DFT results

formula & symmetry & case & functional & remark & result \\
\hline
zincblende indium(III) phosphide & - & Sb$_{\mathrm{In}}$ defect, minimum-energy configuration at every charge state & DD-r²SCAN & - & isotropic principal value of the elastic dipole (positive if it expands the crystal) (charge +1, Fermi level at the valence band top) 3.8 eV \\
zinc telluride (ZnTe) & F-43m & N$_{\mathrm{Te}}$ defect, minimum-energy configuration at every charge state & HSE06 hybrid DFT & not checked against measurements & isotropic principal value of the elastic dipole (positive if it expands the crystal) (charge -1, Fermi level at the valence band top) -14.8 eV \\